Computed values

| Crystal | Symmetry | System | Theory | Result |
|---|---|---|---|---|
| antiperovskite Sc3InB | - | - | r2SCAN meta-GGA | density of states within about 0.2 eV of the Fermi level 0.881 states/eV per atom |
| trigonal SnGe3 | P-3m1, no. 164 | +1.6% biaxial strain in the (0001) plane | r2SCAN meta-GGA | volume 26 Å³ per atom |